DFT results

With DFT (r2SCAN), we obtain for an In atom (bonded to 5 O; to 6 O without the defect; 2.87 Å from the defect) at an O vacancy (charge +2; the missing O was bonded to 3 In and 1 Ga; nearest metals In at 2.2 Å, Ga at 2.2 Å, In at 2.4 Å, In at 2.9 Å and Zn at 3.5 Å) in InGaZnO4 with an amorphous structure (remark: such values missed their lab check, which had only other elements; a learned potential made the glass) a quadrupole coupling C_Q of ¹¹⁵In of 214 MHz and a field-gradient asymmetry η of 0.52. Calculations on an In atom (bonded to 6 O at 2.11 to 2.33 Å) in amorphous In-Ga-Zn-O (In:Ga:Zn = 4:2:3) (pristine, quenched model 1) with DFT (r2SCAN) (remark: such values missed their lab check, which had only other elements; a learned potential made the glass) yield a quadrupole coupling C_Q of ¹¹⁵In of 183 MHz and a field-gradient asymmetry η of 0.41. With LAK on r2SCAN geometries, we obtain for an In atom (bonded to 5 O; 3.80 Å from the defect) at an O vacancy holding one H (charge -1; as H on metal; the missing O was bonded to 2 In and 1 Ga; nearest metals In at 1.9 Å, Ga at 2.1 Å, In at 2.3 Å, Zn at 2.7 Å and Zn at 3.2 Å) in amorphous In-Ga-Zn-O (In:Ga:Zn = 2:1:1) (remark: such values missed their lab check, which had only other elements; a learned potential made the glass; it may ionize in a larger cell; metals trap two of the electrons, and in HSE06 such forms are almost never as stable as charge +1) a quadrupole coupling C_Q of ¹¹⁵In of -298 MHz.